DFT results

Task: estimate the HSE06 on r2SCAN geometries result for InGaZnO4 (R3m) with Te on 11.1% of the In sites (1.4×10²¹ cm⁻³) (crystal with Ga and Zn in separate layers, periodic array of neutral dopants, at the undoped r2SCAN lattice, site symmetry m, no spin-orbit coupling) (remark: not checked against measurements; another form is close in energy, and other methods may prefer it).
Answer: mean energy of the Te p level in the conduction band above the valence band edge 6.57 eV, bottom of the Te p level in the conduction band (above the valence band edge) 6.50 eV, top of the tellurium p level in the conduction band, referenced to the valence band top 6.68 eV, fractional occupation of the Te p level in the CB 0.0 % and share on Te of the Te p level in the conduction band 37 %